crystal; symmetry; system; method; remark; result
α-phosphorus(V) nitride; C2/c; interstitial Cu; HSE; -; "transition level above valence band (+2/+1) 0.04 eV; transition level below conduction band (+2/+1) 5.02 eV; transition level above valence band (+1/-1) 3.01 eV; transition level below conduction band (+1/-1) 2.05 eV"
monoclinic hafnium dioxide; -; Hf-site Zr paired with O-site F; r²SCAN; -; "transition level above valence band (+1/0) 4.38 eV; transition level above valence band (0/-1) 4.74 eV"
monoclinic Al₂Se₃ (aluminium selenide); Cc; Se on the Al site, at (0.03, 0.25, 0.5), Wyckoff 4a; HSE; -; "transition level above valence band (+3/+1) 0.29 eV; transition level below conduction band (+3/+1) 2.68 eV; transition level above valence band (+1/0) 0.60 eV; transition level below conduction band (+1/0) 2.37 eV; transition level above valence band (0/-1) 0.78 eV; transition level below conduction band (0/-1) 2.19 eV"
Sr2Zr7O16; R-3; Cl on O's site, site 18f at 0.01 0.28 0.96, in the growth that favours it most; r2SCAN with HSE06 band edges; -; formation energy with Fermi level in mid gap 1.02 eV
Ag2GeTe2Se; Cmc21; (110) surface, ending in GeTeSe over Ag; r2SCAN+rVV10; -; surface energy 0.3 J/m²
orthorhombic ordered Sr₀.₂₅Ca₀.₇₅Te; Cmmm; Te self-interstitial; r2SCAN+rVV10 with HSE06 band edges; -; "transition level above valence band (+1/0) 0.23 eV; transition level below conduction band (+1/0) 2.08 eV"
chalcopyrite CuGaS2; I-42d; Si on Ga's site, in the growth that favours it most; r2SCAN with HSE06 band edges; further charges may be stable; "formation energy with Fermi level at valence band top (charge +1) -0.45 eV; formation energy with Fermi level at valence band top (charge -1) 3.78 eV"
(111)-oriented cubic SrLaRh₄ surface; F4̄3m; terminated by Rh over La; r²SCAN; -; work function 2.9 eV